compound; space group; case; method; remark; result
W; Im-3m; free-standing 1.12 nm thick (110) film, 5 atomic layers; PBEsol on rescaled r2SCAN geometries; -; density of states at the Fermi level 0.700 states/(eV atom)
bare Ru(0001) versus methylated amorphous SiO2 (a model of SiOCH), with 2.8 Si-CH3 and 1.4 OH per nm²; -; "initial uptake of bis(2,4-dimethylpentadienyl)ruthenium after the inhibitor (dimethylamino)trimethylsilane (100 Pa; a full layer wherever it stays), precursor at 10 Pa"; transition-state theory on optB88-vdW//r2SCAN+rVV10 (no better than guessing on published processes); "r2SCAN+rVV10 missed its lab check on sticking probabilities; first steps on ideal surfaces, not a film's selectivity; one patch of a glass that a learned potential made; the slab may have a lower form; this approach missed its lab check on selectivity; uptake on Ru(0001) may be too high"; "decadic logarithm of the uptake rate ratio r(Ru(0001))/r(SiOCH) at 150 °C -1.2; decadic logarithm of the uptake rate ratio r(Ru(0001))/r(SiOCH) at 250 °C -1.3; decadic logarithm of the uptake rate ratio r(Ru(0001))/r(SiOCH) at 350 °C -1.4"
gas-phase reaction BH2(SiMe3) → BH2 + SiMe3; -; -; a collision-limit estimate on r2SCAN-D4//PBE0-D3(BJ); not checked against measurements; "upper-bound log10 k(p→∞) at 200 °C, with k in s⁻¹ -19.4; upper-bound log10 k(p→∞) at 300 °C, with k in s⁻¹ -12.9; upper-bound log10 k(p→∞) at 400 °C, with k in s⁻¹ -8.4"
CH3CH(CH3)NC(CH3)O(ads) → CH3C(CH3)NC(CH3)O(ads) + H(ads) on the Cu(111) surface; -; -; harmonic transition-state theory on r2SCAN+rVV10//rev-vdW-DF2; the same calculation in rev-vdW-DF2 missed its lab check on barriers; "log10 of the forward rate coefficient in s⁻¹ at 200 °C 0.2; log10 of the forward rate coefficient in s⁻¹ at 300 °C 2.5; log10 of the forward rate coefficient in s⁻¹ at 400 °C 4.1; log10 of the site-normalized backward rate constant in s⁻¹ at unit coverages, 300 °C 8.5"
pristine Co(0001); -; Cl atom (bonded to 3 Co of the surface) of the adsorbed product of the step MoOCl4 → MoOCl3* + Cl*, coverage 1.19 per nm²; RPBE ΔSCF on r2SCAN+rVV10 geometries; "not checked against measurements; the product may have lower forms"; ΔEB(Cl 2p3/2) relative to Mo-bonded Cl in MoOCl4 gas with the surface's pre-adsorption work function added -2.27 eV
gas-phase dissociative electron attachment e⁻ + Pd(PMe3) → Pd⁻ + PMe3; -; -; CCSD(T)//ωB97X-D3(BJ); not checked against measurements; thermochemical threshold at 0 K 1.62 eV
asymmetric (1 0 -1)/(-3 3 -2) grain boundary with a misorientation of 83° in C11b WSi2; -; -; r²SCAN; not checked against measurements; grain boundary energy (γgb) 1.83 J m⁻²
α-cristobalite SiO2(101) with 4.9 F per nm²; -; ligand transfer F* + BCl3 → Cl* + BFCl2, which hands Cl to a top Si atom (originally bonded to 3 O and 1 F), 1.63 nm² cell; rev-vdW-DF2//r2SCAN+rVV10; r2SCAN+rVV10 missed its lab check on barriers; "forward activation barrier starting from the adsorbed reactant 1.38 eV; apparent activation barrier relative to the separated reactants 1.11 eV; ETS − E_products(ads) 1.45 eV; effective activation energy Ea,eff (largest uphill climb from any state to a later one, desorption included) 1.38 eV"
thermal ALD of RuSi on Ru/Si-terminated CsCl-type RuSi(110) from Ru(Me-amd)2(CO)2, then SiH3CH3; -; doses: 10 Pa for 2 s then 100 Pa for 10 s, with 5 s purges, Me-amd: N,N'-dimethylacetamidinate; a mean-field microkinetic model on optB88-vdW//rev-vdW-DF2 (worse than guessing on published processes); "this model missed its lab check; growth from the precursor alone may be false; the model has no sink for the precursor's carbon, so any that stays limits growth; no growth of RuSi, with solid Si3N4 favoured; that may be false, as this functional puts deposition too far uphill"; "net Ru atom uptake per ALD cycle at 400 °C 0.075 atoms/nm²; net Si atom uptake per ALD cycle at 400 °C 0.11 atoms/nm²"
β-Ga2O3 (C2/m) with substitutional Si_Ga at a concentration of 3.2×10²¹ cm⁻³ (8.33% of Ga sites); -; periodic array of neutral dopants, site beside 4 O, at the undoped r2SCAN lattice, no spin-orbit coupling; r²SCAN; not checked against measurements; "folding-corrected band slope dE/dk at the Fermi surface relative to the undoped band's 0.98; Fermi-surface spectral weight of the unfolded band 95 %; projection of the band onto Si atoms at the Fermi surface 1.6 %; pre-doping band weight on the replaced atom at EF 3.6 %"
Y2ReC2; Pnma; r2SCAN structure, axes b < a < c; r²SCAN; -; "Sharvin conductance per unit area through the (001) plane 0.230 ×10¹⁵ S/m²; Sharvin conductance per unit area through the (100) plane 0.346 ×10¹⁵ S/m²; Sharvin conductance per unit area through the (010) plane 0.244 ×10¹⁵ S/m²; Sharvin conductance per unit area through the (110) plane 0.311 ×10¹⁵ S/m²; Sharvin conductance per unit area through the (101) plane 0.308 ×10¹⁵ S/m²; Sharvin conductance per unit area through the (011) plane 0.267 ×10¹⁵ S/m²"
initially bare bixbyite In2O3(111), after replacing 1.7 O per nm² by S; -; reaction O(surface) + H2S(g) → S(surface) + H2O(g), 1.78 nm² cell; HSE06//r2SCAN+rVV10; not checked against measurements; "integral reaction energy at this coverage, averaged from zero coverage -1.41 eV; mean energy change of the reaction on going from 0.6 nm⁻² to this coverage -1.37 eV"
pristine Ag(111); -; ordered monolayer of the thiol C11H24S (R-SH → RS* + ½ H2, R = undecyl), 5.56 molecules per nm², 2 per cell; BEEF-vdW on rev-vdW-DF2 geometries; "this kind of calculation missed its lab check; without the metal adatoms that real thiolates bind; such changes were mostly too negative"; WF shift vs. uncoated substrate -0.69 eV
SiH3Cl adsorbed on bare Ge(100), with buckled dimers (p(2×2)); -; coverage 0.78 per nm², reacted: split into SiH3 (on Ge) and Cl (on Ge), 1 Si-Cl bond opened; rev-vdW-DF2//r2SCAN+rVV10; "the same calculation in r2SCAN+rVV10 missed its lab check; other products may be lower"; reactive adsorption energy relative to the gas-phase molecule (negative = exothermic) -1.21 eV
the aqueous equilibrium [Zn(H2O)6]²⁺ + C3H4N2 ⇌ [Zn(C3H4N2)(H2O)5]²⁺ + H2O; -; ligand, in any protonation state: pyrazole; ωB97M-V/SMD//B3LYP-D4 with no outer waters; "this method missed its lab check; the method's mean absolute error on like measurements is 8.1 log units"; "decadic logarithm of the complexation constant at 25 °C 1.8; standard Gibbs free energy change for the reaction at 25 °C -10.0 kJ/mol"
the gas-phase reaction Al(Me-amd)Cl2 → Al(Me-amd)Cl + Cl; -; Me-amd: N,N'-dimethylacetamidinate; RPBE//PBE0-D3(BJ); not checked against measurements; heat of reaction, ΔH, at 298 K 473.0 kJ/mol
hydroxylated α-Al2O3(0001) (15.3 bridging OH/nm²); -; "band of the antisymmetric Mo-F stretch of F bonded to Mo (mixed with the bend of OH bonded to two Al; the higher in wavenumber of 2 such; one mode per cell) at the reacting site after the step O-H* + MoF6 → O-MoF5* + HF, 1.4 nm² cell"; rev-vdW-DF2; "such values missed their lab check in r2SCAN+rVV10; the product may have lower forms; less sure, as it couples to atoms that were held"; harmonic frequency 594 cm^-1
the gas-phase ion-pair formation e⁻ + Ru(CO)3(N2) → Ru(CO)3⁻ + N2⁺ + e⁻; -; -; r2SCAN-D4//ωB97X-D3(BJ); not checked against measurements; thermochemical threshold at 0 K 14.56 eV
underdense amorphous InGaZnO4 of density 4.75 g/cm³; -; "Ga atom (bonded to 5 O; to 4 O without the defect; 3.96 Å from the defect) at an O vacancy (charge +2; the missing O was bonded to 1 In, 1 Ga and 1 Zn; nearest metals Zn at 2.0 Å, In at 2.3 Å, Ga at 2.9 Å, Zn at 3.2 Å and Ga at 3.3 Å)"; r²SCAN; "not checked against measurements; a learned potential made the glass; without the cell's charged background, about 0.2 eV higher per unit of positive charge; with the core hole its sign may differ"; "Ga 1s BE shift (initial state only) vs. mean Ga BE of the defect-free film 0.23 eV; initial-state contribution to the Ga 1s binding energy shift, referenced to the same atom with no defect present 0.18 eV"
gaseous InClI2; -; name: chlorodiiodoindium; ωB97M-V//ωB97X-D3(BJ); -; "ΔE_relax (cation, neutral geometry → cation geometry) -0.56 eV; energy change of the anion on relaxation from the neutral geometry -1.27 eV"
cubic Al3Sc; Pm-3m, cubic; Nb diffusion via vacancies, on Al's site, paired with a vacancy of Al; r²SCAN; not checked against measurements; impurity–vacancy binding energy (positive if attractive) 0.09 eV
tetragonal TaAl3; I4/mmm, tetragonal; D022 structure, in tension along [001], other stresses relaxed; r²SCAN; past the first instability in r2SCAN; "minimum eigenvalue of the acoustic tensor at 17.5% tensile strain 27.5 GPa; minimum eigenvalue of the acoustic tensor at 20% tensile strain 13.2 GPa"
the reaction CH3CH2CH3* → CH3CH2CH2* + H* on Al-terminated Al3Ti(110); -; -; harmonic transition-state theory on optB88-vdW//rev-vdW-DF2; the same calculation in rev-vdW-DF2 missed its lab check on barriers; "log10 of the forward rate coefficient in s⁻¹ at 200 °C -4.6; log10 of the forward rate coefficient in s⁻¹ at 300 °C -1.7; log10 of the forward rate coefficient in s⁻¹ at 400 °C 0.3; log10 of the site-normalized backward rate constant in s⁻¹ at unit coverages, 300 °C 3.2; base-10 logarithm of the reactive sticking coefficient at 300 °C -13.9"
wurtzite AlN; P63mc; Zr on Al's site next to a vacancy of Al, in its lowest form at each charge; DD-r2SCAN; not checked against measurements; "algebraically smallest eigenvalue of Pij, the elastic dipole tensor, in the -1 charge state with EF at the valence-band edge (positive if the crystal expands) -3.5 eV; intermediate principal value of the force dipole tensor (elastic dipole, positive for dilation of the crystal) in the -1 charge state, EF at the valence band top 24.1 eV; P_max(q = -1, EF = E_VBM), largest eigenvalue of the elastic dipole tensor (positive = expansion) 25.6 eV"